Calculated properties

| crystal | space group | system | functional | result |
|---|---|---|---|---|
| rhombohedral LaRbS2 | R-3m, rhombohedral | -1% biaxial strain parallel to (0001) | PET-OMat-S (machine-learned potential) | energy relative to the unstrained cell 1.596 meV/atom; mean in-plane stress, positive in tension -0.830 GPa |
| CoPdNiSi6 | Imm2 | -0.8% uniaxial strain along [010] | MACE-MPA-0 (machine-learned potential) | energy relative to the unstrained cell 0.229 meV/atom; uniaxial stress, positive in tension -0.632 GPa |
| VS2 | - | sheet, -1.2% biaxial strain in its plane | DFT (PBEsol) | energy relative to the unstrained cell 3.297 meV/atom; mean in-plane stress, positive in tension -1.453 N/m |
| tetragonal GaIn3Te4 | I422, tetragonal | +0.75% biaxial strain parallel to (001) | PET-MAD-S 1.6 (machine-learned potential) | energy relative to the unstrained cell 0.447 meV/atom; mean in-plane stress, positive in tension 0.294 GPa |